Simulation summary

formula & case & theory & remark & result \\
\hline
reduced-density amorphous InGaZnO$_4$ (ρ = 5.53 g cm⁻³) & O atom (neighbours Ga at 1.89 Å (which has 5 O), Zn at 1.94 Å (4 O), Zn at 1.95 Å (4 O); 2.92 Å from the defect) at interstitial H (charge -1; as H on metal; nearest metals Zn at 1.6 Å, Zn at 1.7 Å, In at 2.3 Å, Ga at 3.3 Å and Zn at 3.5 Å) & HSE06 on r2SCAN geometries & such values missed their lab check; a learned potential made the glass; usually not the lowest form at this charge; the sign means little, as η is near 1 & C_Q (e²qQ/h) of ¹⁷O -5.01 MHz; EFG asymmetry parameter η 0.92 \\
non-crystalline In-Zn oxide of metal composition In:Zn = 1:3 & O atom (bonded to 1 In and 3 Zn at 1.94 to 2.20 Å), pristine structure from quench run 2 & r²SCAN & such values missed their lab check; a learned potential made the glass & C_Q (e²qQ/h) of ¹⁷O 1.59 MHz; EFG asymmetry parameter η 0.79 \\
a-In–Ga–Zn–O with cation ratio In:Ga:Zn = 5:1:3 & O atom (bonded to 4 In at 2.10 to 2.37 Å), pristine structure from quench run 3 & HSE06 on r2SCAN geometries & such values missed their lab check; a learned potential made the glass & C_Q (e²qQ/h) of ¹⁷O 0.70 MHz \\
amorphous In-Ga-Zn oxide (In:Ga:Zn = 4:1:1) & O atom (bonded to 3 In and 1 Zn; 3.95 Å from the defect) at an O vacancy holding one H (charge -1; as H on metal; the missing O was bonded to 3 In and 1 Ga; nearest metals In at 1.6 Å, In at 1.7 Å, In at 2.5 Å, In at 3.3 Å and In at 3.4 Å) & HSE06 on r2SCAN geometries & such values missed their lab check; a learned potential made the glass; it may ionize in a larger cell; metals trap two of the electrons, and in HSE06 such forms are almost never as stable as charge +1 & C_Q (e²qQ/h) of ¹⁷O 3.28 MHz \\
non-crystalline Ga-Zn oxide of metal composition Ga:Zn = 2:1 & O atom (bonded to 2 Ga and 1 Zn; 3.36 Å from the defect) at an O vacancy (charge +2; the missing O was bonded to 3 Ga; nearest metals Ga at 2.4 Å, Ga at 2.5 Å, Ga at 2.6 Å, Ga at 2.8 Å and Zn at 3.0 Å) & LAK on r2SCAN geometries & such values missed their lab check; a learned potential made the glass; includes a lasting rearrangement of the glass & C_Q (e²qQ/h) of ¹⁷O 4.81 MHz \\
amorphous In-Ga-Zn oxide (In:Ga:Zn = 2:2:1) & O atom (bonded to 2 Ga and 1 Zn at 1.82 to 1.99 Å), defect-free, quenched sample 2 & HSE06 on r2SCAN geometries & such values missed their lab check; a learned potential made the glass & C_Q (e²qQ/h) of ¹⁷O 5.40 MHz \\
glassy Ga$_2$O$_3$ & O atom (bonded to 3 Ga; 2.31 Å from the defect) at an O vacancy holding one H (charge -1; as H on metal; the missing O was bonded to 4 Ga; nearest metals Ga at 1.9 Å, Ga at 2.1 Å, Ga at 2.2 Å, Ga at 2.3 Å and Ga at 3.2 Å) & HSE06 on r2SCAN geometries & such values missed their lab check; a learned potential made the glass; metals trap two of the electrons, and in HSE06 such forms are almost never as stable as charge +1 & C_Q (e²qQ/h) of ¹⁷O 5.10 MHz \\